Simulation summary

HSE06+SOC gives n-type carriers in ZrBa2Se2S2 [I4/mmm, #139] a maximum power factor divided by relaxation time at 300 K of 7.1 ×10¹⁰ W/(m K² s), a maximum power factor divided by relaxation time at 600 K of 14 ×10¹⁰ W/(m K² s) and a maximum power factor divided by relaxation time at 900 K of 20 ×10¹⁰ W/(m K² s).
r²SCAN+SOC predicts that p-type transport in orthorhombic sulfate of potash (remark: The holes are so heavy that they may hop rather than move in bands, which the calculation assumes) has a maximum power factor divided by relaxation time at 300 K of 7.8 ×10¹⁰ W/(m K² s), a maximum power factor divided by relaxation time at 600 K of 9.9 ×10¹⁰ W/(m K² s) and a maximum power factor divided by relaxation time at 900 K of 8.9 ×10¹⁰ W/(m K² s).